DFT results

We ran r2SCAN molecular dynamics on the C primary knock-on atom (PKA) in SiC (space group P63mc, hexagonal) (4H polytype, on one of the polytype's inequivalent sites, bonded to 4 Si, 192-atom cell at 0 K, kicked about 3° off [11-20], 36° from pointing at a bonded neighbour, on a line that passes 0.2 Å from the C atom 3.1 Å ahead, one trajectory after a recoil of 20.6 eV) and found that its distance of the struck atom from its site (at 23.69 fs) is 2.36 Å, its distance of the struck atom from its site (at 37.62 fs) is 2.73 Å, its distance of the struck atom from its site (at 53.63 fs) is 2.92 Å, its distance of the struck atom from its site (at 82.13 fs) is 2.60 Å, its distance of the struck atom from its site (at 122.87 fs) is 2.23 Å and its distance of the struck atom from its site (at 180.45 fs) is 2.49 Å.

When Br on O's site in MgO (space group Fm-3m) (charge +1, no free-carrier scattering, 1e20 defects/cm³) is calculated with PBEsol (partly with r2SCAN force constants) + T-matrix and Boltzmann transport (remark: the same calculation in r2SCAN missed its lab check on dopants that give free carriers; the defect's scattering is probably a little low), the reduction of the lattice thermal conductivity at 300 K is 31 % and the added thermal resistivity at 300 K is 8.2 m K/kW.

When an O atom (neighbours Zn at 1.94 Å (which has 4 O), In at 2.09 Å (5 O), Zn at 2.10 Å (4 O), In at 2.23 Å (5 O); 2.66 Å from the defect) at interstitial H (charge 0; as H on metal; nearest metals Zn at 1.8 Å, Ga at 3.1 Å, Zn at 3.2 Å, In at 3.2 Å and In at 3.3 Å) in low-density non-crystalline InGaZnO4 (mass density 5.24 g/cm³) is calculated with LAK on r2SCAN geometries (remark: a learned potential made the glass; this form is never the stable one in HSE06), the isotropic ¹⁷O hyperfine coupling is -19.9 MHz, the principal ¹⁷O hyperfine value (smallest in size) is -11.0 MHz, the principal ¹⁷O hyperfine value (middle in size) is -11.2 MHz and the principal ¹⁷O hyperfine value (largest in size) is -37.5 MHz.

We ran HSE06 ΔSCF on an O atom (bonded to 2 Si at 1.61 to 1.62 Å with an angle of 150°; 2.3 Å from the defect's centre; 6.5 Å into the amorphous SiO2 from the interface) at an O vacancy (charge +1; spin moment 1 μB; 5.9 Å into the amorphous SiO2 from the interface) in a stack of amorphous Al2O3 on amorphous SiO2 (remark: atoms' shifts narrowly missed their lab check; one small model of the interface; the mean of any spin-split line) and found that its core-level O 1s binding-energy shift (relative to the same atom without the defect) is 0.72 eV.

We ran r2SCAN-D4/SMD//B3LYP-D4 with 12 explicit outer waters on [Mn(H2O)6]²⁺ + C6H4O2²⁻ = [Mn(C6H4O2)(H2O)4] + 2 H2O (aqueous) (ligand, in any protonation state: catecholate) (remark: the same calculation in ωB97M-V/SMD missed its lab check; the method's mean absolute error on like measurements is 1.9 log units) and found that its log10 of the binding constant at 25 °C is 11.1.

When a C atom (bonded to H and 3 F) of intact adsorbed CHF3 on bare (001) surface of C54-TiSi2 (θ = 0.64 nm⁻²) is calculated with r2SCAN ΔSCF on r2SCAN+rVV10 geometries (remark: its lab check passed, but had no case like this; the thin slab distorts; the surface is metastable, as it has a lower form), the core-level C 1s binding energy (from the Fermi level, calibrated to one measured line) is 292.72 eV.

We ran r2SCAN-D4//ωB97X-D3(BJ) on the gas-phase dissociative electron attachment e⁻ + GaMeI2 → GaI2⁻ + CH3 (remark: not checked against measurements) and found that its thermochemical threshold energy at 0 K is -0.30 eV.

We ran PBEsol on a vacancy on the Si sublattice in NiSi (space group Pnma, orthorhombic) (remark: the same calculation in r2SCAN missed its lab check on diffusion in compounds) and found that its migration barrier (along a) is 1.59 eV, its activation energy of diffusion, formation plus migration (along a, stoichiometric crystal at 300 °C) is 3.16 eV, its migration barrier (along b) is 0.96 eV, its activation energy of diffusion, formation plus migration (along b, stoichiometric crystal at 300 °C) is 2.54 eV, its migration barrier (along c) is 1.59 eV and its activation energy of diffusion, formation plus migration (along c, stoichiometric crystal at 300 °C) is 3.16 eV.

When solid Zr(C16H34N2O2)(OiPr)2 (C16H34N2O2 has SMILES CN(CCN(C)CC([O-])C(C)(C)C)CC([O-])C(C)(C)C) (molecular solid, space group: P-1, formula units per primitive cell: 2, packing: hypothetical, from the Ti analog) is calculated with r2SCAN-D4//rev-vdW-DF2 (remark: the same calculation in rev-vdW-DF2 missed its lab check on differences between like compounds), the static sublimation energy (no vibrations) is 118.8 kJ/mol, the sublimation enthalpy at 298 K (estimated as the static energy minus 2RT) is 113.9 kJ/mol and the D4 dispersion part of the static sublimation energy is 86.5 kJ/mol.

We ran transition-state theory on r2SCAN+rVV10 on the reaction [C6H4N3]* + Mo(CO)6 → [C6H4N3]Mo(CO)5* + CO at a full inhibitor layer of benzotriazole (bound by benzotriazole + OH* → C6H4N3* + H2O; 2.1 per nm²), less one molecule per cell, on OH-terminated amorphous SiO2 (4.1 OH nm⁻²) (A = 1.45 nm², P = 10 Pa) (remark: not checked against measurements; from a constrained structure, not a true saddle; one patch of a glass that a learned potential made; the reference layer relaxed to a lower form; the slab has a lower form; with estimated vibrations) and found that its log10 of the net rate per site in s⁻¹, ignoring competing reactions (150 °C) is -11.0, its log10 of the net rate per site in s⁻¹, ignoring competing reactions (250 °C) is -8.8 and its log10 of the net rate per site in s⁻¹, ignoring competing reactions (350 °C) is -7.3.

We ran ωB97M-V//ωB97X-D3(BJ) on O atom elimination from RuOCl3 upon gas-phase electron capture to leave the RuCl3⁻ anion (remark: not checked against measurements; unsure, as CCSD(T) disagrees) and found that its thermochemical threshold energy at 0 K is 0.03 eV.

We ran r2SCAN+rVV10//rev-vdW-DF2 on the surface reaction CH3C(O)CC(CH2)O_ads → CH3C(O)CC(CH)O_ads + H_ads on single-crystal Mo(110) (remark: not checked against measurements) and found that its reaction energy (each species adsorbed separately) is -0.36 eV.

We ran r2SCAN+rVV10 on one NH3 molecule in hydrogenated a-C containing 36 atom % H (C96H54 supercell) (energetically preferred site in one glass model, centered 2.67 Å from the nearest atom of the unperturbed network, closest approach H–H at 2.36 Å, guest at rest) (remark: the glass is a bond-switching model; for the intact gas, which may also react with the glass) and found that its Bader charge of the molecule is 0.01 e, its longest bond length in the molecule is 1.021 Å, its largest displacement of an atom of the glass is 0.03 Å and its strain energy of the glass is 0.00 eV.

When the reaction acac* + NH3* → Hacac* + NH2* on Rh(211) (Hacac: acetylacetone (enol), acac: acetylacetonate) is calculated with rev-vdW-DF2, the N-H distance in the transition state (breaking bond) is 1.46 Å, the O-H distance in the transition state (forming bond) is 1.13 Å, the magnitude of the transition state's imaginary frequency (rigid slab) is 946 cm-1, the net Bader charge on the adsorbate in the transition state is -0.61 e and the zero-point correction to the forward barrier is -0.15 eV.

When an ordered monolayer of the thiol C11H24OS (R-SH → RS* + H*, R = 11-hydroxyundecyl, H* on a surface anion) on anatase-type TiO2 with a clean exposed (101) plane (packing density 3.45 molecules/nm², 2 per supercell) is calculated with r2SCAN+rVV10 on rev-vdW-DF2 geometries (remark: not checked against measurements; protons moved, so the layer isn't quite the equation's product), the reaction energy per molecule (from the uncoated surface and the gas, negative if favourable) is -1.75 eV.

We ran ωB97M-V//ωB97X-D3(BJ) on gaseous WF5(NEtMe) (name: (ethylmethylamido)pentafluorotungsten) (remark: the ion is at best metastable) and found that its change in the cation's energy on relaxing from the neutral's geometry is -0.97 eV.